Calculated properties

a-HfO₂ with a surface OH coverage of 6.7 per nm², reaction [C8H17S]* + HfCp(NMe2)3 → NMe2* + [C8H17S]Hf(C5H5)(NMe2)2 (HfCp(NMe2)3 = (cyclopentadienyl)tris(dimethylamido)hafnium) at a full inhibitor layer of 1-octanethiol (bound by OctSH + OH* → C8H17S* + H2O; 4.2 per nm²), less one molecule per cell,, 1.19 nm² surface unit cell | optB88-vdW//r2SCAN+rVV10 (remark: not checked against measurements; one patch of a glass that a learned potential made) | reaction energy (from the separated reactants to the adsorbed products) -0.77 eV
TiN (100), bare, reaction RuO4 → RuO3* + O* at a full inhibitor layer of hexanethiol (bound by HexSH → C6H13S* + ½ H2; 5.6 per nm²), 1.78 nm² surface unit cell | r2SCAN+rVV10 (remark: not checked against measurements; other bonds change too; the inhibitors move aside, over an unknown barrier) | reaction energy (from the separated reactants to the adsorbed products) -3.94 eV
clean copper (111) surface, reaction C4H3S* + H2O → thiophene + OH* at a full inhibitor layer of thiophene (bound by thiophene → C4H3S* + ½ H2; 4.7 per nm²), 1.48 nm² surface unit cell | optB88-vdW//r2SCAN+rVV10 (remark: r2SCAN+rVV10 missed its lab check on layers' densities and losses; the reference surface relaxed to a lower form; the surface rearranged as it relaxed) | reaction energy (from the separated reactants to the adsorbed products) -0.79 eV | reaction energy (from the separated reactants to the separated products) -0.09 eV | desorption energy of the gaseous product 0.70 eV
(2×1) oxygen-covered W(110) surface (½ ML in threefold sites), reaction RuCp2 → C10H9Ru* + H* (by C-H scission, with the H going to the surface's O; RuCp2 = bis(cyclopentadienyl)ruthenium), 1.13 nm² surface unit cell | optB88-vdW//r2SCAN+rVV10 (remark: not checked against measurements) | reaction energy (from the separated reactants to the adsorbed products) -0.36 eV
a-SiO₂ with a surface OH coverage of 4.1 per nm², reaction O-H* + CoCp(CO)2 → O-Co(CO)2* + CpH (CoCp(CO)2 = dicarbonyl(cyclopentadienyl)cobalt) at a full inhibitor layer of acetic acid (bound by AcOH + OH* → C2H3O2* + H2O; 3.4 per nm²), 1.45 nm² surface unit cell | rev-vdW-DF2//r2SCAN+rVV10 (remark: not checked against measurements; one patch of a glass that a learned potential made; the slab has a lower form) | reaction energy (from the separated reactants to the adsorbed products) 1.47 eV | reaction energy (from the separated reactants to the separated products) 1.51 eV
OH-terminated 4H-SiC(0001) (one OH per surface Si atom), reaction O-H* + RuCp2 → O-Ru(C5H5)* + CpH (RuCp2 = bis(cyclopentadienyl)ruthenium), 0.98 nm² surface unit cell | rev-vdW-DF2//r2SCAN+rVV10 (remark: not checked against measurements; on the hexagonally stacked one of this polytype's two terraces) | reaction energy (from the separated reactants to the adsorbed products) 1.28 eV | reaction energy (from the separated reactants to the separated products) 1.62 eV | desorption energy of the gaseous product 0.33 eV
amorphous MoO₃, OH coverage 4.1 nm⁻² (native MoOx model), reaction O-H* + MoO2Cl2 → O-MoO2Cl* + HCl at a full inhibitor layer of pyridine (bound by pyridine → C5H4N* + H*; 2.0 per nm²), 1.46 nm² surface unit cell | rev-vdW-DF2//r2SCAN+rVV10 (remark: not checked against measurements; a structure isn't fully relaxed; its electronic state is in doubt; one patch of a glass that a learned potential made) | reaction energy (from the separated reactants to the separated products) -0.52 eV
clean ruthenium (0001) surface, reaction [C12H28NSi]* + HfCl4 → Cl* + [C12H28NSi]HfCl3* at a full inhibitor layer of (dimethylamino)dimethyl(octyl)silane (bound by SiMe2(nOct)(NMe2) → SiC12H28N* + ½ H2; 1.9 per nm²), less one molecule per cell,, 1.57 nm² surface unit cell | rev-vdW-DF2//r2SCAN+rVV10 (remark: not checked against measurements; the reference layer relaxed to a lower form) | reaction energy (from the separated reactants to the adsorbed products) -0.30 eV